Simulation summary

1. La2PdAs2 [P63/mmc], +3% biaxial strain in the (0001) plane: rMGGAC mean density of states in a window of roughly ±0.2 eV centred on EF 0.094 states/eV per atom
2. KHBr2 [I4/mcm], +3% shear strain between [001] and [100]: DFT-HSE06 calculated lowest direct bandgap 5.563 eV, hole effective mass (harmonic mean over directions) 1.094 m0, E(ε) − E(0) 0.349 meV per atom, shear stress τ 0.127 GPa
3. AgGaP2SeS5 [P1]: DFT-r2SCAN calculated lowest direct bandgap 1.690 eV
4. ZrSnPt2S8 [C2/m, #12]: PET-OMat-S (machine-learned potential) ΔEf -0.61 eV/atom